DFT results

According to GGA-PBEsol, Ga4NSbPAs (space group I-4) has a longitudinal sound velocity vl (polycrystalline) of 5.164 km s⁻¹, a polycrystalline transverse sound velocity of 2.917 km s⁻¹ and a θD from the mean sound velocity of 357.2 K. According to HSE06 hybrid DFT, IrTaSi (space group F-43m) (ε_biax = -2.25% in the (001) plane) has a computed minimum direct band gap of 1.661 eV. According to SevenNet-0+D3(BJ) (machine-learned potential), BiBa4Sb3O10 (space group P1) has an atomic volume of 18.0 Å^3/atom. According to GGA-PBEsol, Tl4GeSb2Te (space group I-42m) has an atomic volume of 35.7 Å^3/atom.